Simulation summary

Q: What does PBEsol ΔSCF on r2SCAN+rVV10 geometries give for a C atom (in C2H6NSn; bonded to 3 H and N, and to Ti of the surface) of reacted Sn(NMe2)4 (split into C2H6NSn (on Si and Ti), 2 × C2H6N (on Ti) and C2H6N (on Si)) on bare C54-TiSi2(001) (coverage 0.64 per nm²) (remark: its lab check passed, but had no case like this; the thin slab distorts; the surface is metastable, as it has a lower form; other products may be lower)?
A: The C 1s core-level binding energy relative to EF (calibrated against one experimental peak) is 285.73 eV.

Task: estimate the r2SCAN + SOC + Boltzmann transport result for Be2Nb3 (space group P4/mbm) (remark: the same calculation in r2SCAN missed its lab check; the mean free path is too short for Boltzmann transport to be reliable).
Answer: phonon-limited electrical resistivity along a at 295 K 49.9 micro-ohm cm, electron-phonon resistivity at 295 K along [001] 29.4 micro-ohm cm and direction-averaged phonon-limited resistivity at 295 K 40.5 micro-ohm cm

Q: What does HSE06-D3(BJ)//r2SCAN+rVV10 give for the reaction Zr(PMe3)* + 4 F* → Zr vacancy + ZrF4(PMe3)(g) at a top Zr atom (originally bonded to 6 F) on ZrF4 (β polymorph), (-111) surface (1.80 nm^2 surface supercell) (remark: not checked against measurements; a state may be metastable)?
A: The E_des of the etch product is 2.76 eV.

Q: What does PBEsol on r2SCAN+rVV10 geometries give for the perovskite modification of SrTiO3 ((110) film clamped to the lattice of CaRuO3, space group Imm2, pseudocubic axes a ≤ b) (remark: this method missed its lab check)?
A: The electronic contribution to the permittivity along a is 6.32, the ion-clamped dielectric constant along b is 6.32 and the optical permittivity ε∞ along c is 6.32.

Task: estimate the GGA-PBEsol result for oxygen interstitial in an ruthenium(0001)/amorphous HfO2/ruthenium(0001) stack (1.5 Å from the outermost electrode layer at interface 2, areal density 10.5×10¹³ cm⁻²) (remark: one site in one model; not checked against measurements).
Answer: defect formation energy, EF set by the metal electrode, μ from the total energy of the O2 molecule -3.20 eV

Q: What does LAK on r2SCAN geometries give for an O atom (bonded to 2 In, 1 Ga and 1 Zn; 3.47 Å from the defect) at an O vacancy holding one H (charge +1; as H on metal; the missing O was bonded to 2 In and 2 Ga; nearest metals Ga at 1.9 Å, In at 2.2 Å, Ga at 2.6 Å, In at 2.8 Å and In at 3.5 Å) in InGaZnO4 quenched into the amorphous state at 270 K ps⁻¹ (remark: such values missed their lab check; a learned potential made the glass)?
A: The ¹⁷O quadrupole coupling constant (C_Q) is -2.62 MHz.

Q: What does DD-PBE0 on HSE06 geometries give for a Si-site vacancy (V_Si) in zincblende Si0.5Ge0.5 (an ordered alloy, charge -1, spin 3/2, about Td symmetry, nucleus: Ge with 3 Si at 2.42 Å, with the most spin, mean of 4 alike)?
A: The integrated spin magnetization in the atom's Voronoi volume is 0.322 electrons.

Task: estimate the r2SCAN + dilute-defect thermodynamics result for LuSi (space group Cmcm) (Si excess of 0.2 at.%) (remark: this method missed its lab check on diffusion in compounds).
Answer: Ea^eff (V_Lu, a axis, 300 °C), formation + migration 2.95 eV, apparent a-axis diffusion activation energy at 300 °C, Lu antisite–vacancy complex mechanism, formation plus migration 13.02 eV, effective activation energy for Lu interstitial-mediated diffusion along the a axis at 300 °C (formation + migration) 9.10 eV and effective activation energy for Si interstitial-mediated diffusion along the a axis at 300 °C (formation + migration) 3.43 eV

Task: estimate the GGA-PBEsol result for FeB-type TiSi (space group Pnma) (remark: not checked against measurements).
Answer: specific Sharvin conductance, (111) plane 0.253 ×10¹⁵ S/m² and ⟨G/A⟩ in the ballistic limit, averaged over all plane normals 0.251 ×10¹⁵ S/m²

Q: What does r2SCAN+rVV10 give for monoclinic (P21/c) Hf0.5Zr0.5O2 with Ga on 12.5% of the cation sites and Ta on 12.5% of the cation sites (stress-free, one quasi-random Hf12Zr12Ga4Ta4O64 cell)?
A: The ECN(Ga) is 5.3, the average bond length of Ga is 1.989 Å, the ECN(Hf) is 6.6, the average bond length of Hf is 2.120 Å, the ECN(Zr) is 6.5 and the average bond length of Zr is 2.125 Å.

Task: estimate the r²SCAN result for wurtzite GaN with Zn on 4.17% of the cation sites and Nb on 2.08% of the cation sites (stress-free, one quasi-random Ga45Zn2NbN48 cell, lowest unconstrained path found for polarization reversal in 48 formula units) (remark: not checked against measurements).
Answer: ferroelectric switching barrier 110.3 meV per formula unit

Q: What does r²SCAN give for regular Zn-O bond near the a-HfO2/a-In3GaZn2O8 interface (0.9 Å into the amorphous HfO2 from interface 1, total charge 0, reaction: among the atoms of Zn-O + HF, a step that breaks O-H and Hf-O and forms Zn-O, O-Hf and O-H) (remark: one path at one site in one model; a more direct path may be much lower; more than one step, with one saddle converged; only H's modes are counted; not checked against measurements)?
A: The zero-point energy contribution to the forward reaction barrier for hydrogen (¹H) is -0.082 eV, the ZPE correction to the forward barrier (D) is -0.058 eV, the change in reverse barrier height due to zero-point energy, H case is -0.079 eV, the ΔZPE of the reverse barrier with deuterium is -0.056 eV, the zero-point energy of the products minus that of the reactants, with hydrogen is -0.002 eV and the reaction-energy shift from zero-point motion for ²H is -0.001 eV.